{"compound": "MgSiSbAs", "space_group": "I2₁2₁2₁", "method": "HSE06 hybrid DFT", "calculated smallest direct gap [eV]": 1.269}
{"compound": "chalcopyrite ZnGeAs₂", "space_group": "I4̄2d", "system": "+2.4% uniaxial strain along [100], other dimensions held", "method": "HSE06 hybrid DFT", "calculated smallest direct gap [eV]": 0.825, "energy relative to the unstrained cell [meV/atom]": 4.169, "uniaxial stress, positive in tension [GPa]": 2.528, "measured": "unstrained ZnGeAs2 (I-42d): band gap = 1.15 eV"}